First-principles data

formula & space group & theory & result \\
\hline
YPt4CuGa2 & No. 166 & DFT-r2SCAN & N(E_F) with SOC 0.33 per eV per atom \\
Fe2HfSi & Cmcm & DFT-r2SCAN & N(E_F) with SOC 0.48 per eV per atom; cohesive energy E_c including the spin-orbit interaction 5.38 eV/atom \\
Y3Ir2AgIn3 & No. 189 & DFT-r2SCAN & N(E_F) with SOC 0.66 per eV per atom \\
SrNiSn2Ge & No. 107 & DFT-r2SCAN & N(E_F) with SOC 0.30 per eV per atom \\
CaPtBi2 & No. 129 & r2SCAN+rVV10 & N(E_F) with SOC 0.47 per eV per atom \\
TaVP4 & No. 8 & DFT-r2SCAN & N(E_F) with SOC 0.05 per eV per atom; cohesive energy E_c including the spin-orbit interaction 4.96 eV/atom \\
Sc3Sb2Te & Immm & r2SCAN+rVV10 & N(E_F) with SOC 0.38 per eV per atom \\
Sr3Ca2Al5Sn & No. 187 & DFT-r2SCAN & N(E_F) with SOC 0.37 per eV per atom \\
LaRh6Sn3Si & No. 187 & DFT-r2SCAN & N(E_F) with SOC 0.47 per eV per atom \\
VRh4Pt3 & I4/mmm & DFT-r2SCAN & N(E_F) with SOC 0.72 per eV per atom; cohesive energy E_c including the spin-orbit interaction 5.43 eV/atom \\
KIr2GeP & No. 107 & DFT-r2SCAN & N(E_F) with SOC 0.24 per eV per atom \\
BaInSn2Br8 & No. 10 & r2SCAN+rVV10 & N(E_F) with SOC 0.22 per eV per atom \\
PuGa6 & No. 125 & DFT-r2SCAN & N(E_F) with SOC 0.47 per eV per atom \\
Co5Ir & No. 12 & DFT-r2SCAN & N(E_F) with SOC 0.73 per eV per atom; cohesive energy E_c including the spin-orbit interaction 4.91 eV/atom \\
V2Ru3Pt & No. 141 & DFT-r2SCAN & N(E_F) with SOC 1.15 per eV per atom; cohesive energy E_c including the spin-orbit interaction 5.69 eV/atom \\
Ac2MnCrO6 & No. 65 & r2SCAN+U & N(E_F) with SOC 0.04 per eV per atom \\